- Ca₂TaTiO₆ (R3, #146): MACE-MPA-0 (machine-learned potential) (remark: without LO-TO splitting) highest-frequency Γ mode without LO–TO splitting 690 1/cm
- Cs₂InBiI₆ (R3, #146): PET-MAD-S 1.6 (machine-learned potential) (remark: doubtful; without LO-TO splitting) highest-frequency Γ mode without LO–TO splitting 114 1/cm
- UCd₂O₅ (C2/c, #15), +3% (001) biaxial strain: r²SCAN (remark: without LO-TO splitting) highest-frequency Γ mode without LO–TO splitting 705 1/cm
- ordered AlAs₀.₈Sb₀.₂ (I4̄, #82): vdW-DF2 (remark: without LO-TO splitting) highest-frequency Γ mode without LO–TO splitting 320 1/cm
- LiAu₂ (Fd3̄m, #227): LDA (remark: without LO-TO splitting) highest-frequency Γ mode without LO–TO splitting 268 1/cm
- ordered Mn₂Ga₀.₅Al₀.₅ (Cmmm, #65): SevenNet-l3i5 (machine-learned potential) (remark: doubtful: it relaxed to a cell whose proportions differ from the given one's by over 8%; without LO-TO splitting) highest-frequency Γ mode without LO–TO splitting 315 1/cm
- SnGe₂SeTe₂ (Immm, #71): PET-OMat-S (machine-learned potential) (remark: without LO-TO splitting) highest-frequency Γ mode without LO–TO splitting 120 1/cm
- Pt₇Al (Fm3̄m, #225): GFN1-xTB (tight binding) (remark: without LO-TO splitting) highest-frequency Γ mode without LO–TO splitting 222 1/cm
- Pd₂AgSb (P4/mmm, #123): MACE-MPA-0 (machine-learned potential) (remark: without LO-TO splitting) highest-frequency Γ mode without LO–TO splitting 155 1/cm
- UCdO₄ (R3̄m, #166): PBEsol+D3(BJ) (remark: without LO-TO splitting) highest-frequency Γ mode without LO–TO splitting 652 1/cm
- SmMnGa (P4/nmm, #129): MACE-MPA-0 (machine-learned potential) (remark: without LO-TO splitting) highest-frequency Γ mode without LO–TO splitting 180 1/cm
- SnPb3S2SeTe (I4mm): PET-MAD-S 1.6 (machine-learned potential) (remark: without LO-TO splitting) highest-frequency Γ mode without LO–TO splitting 208 1/cm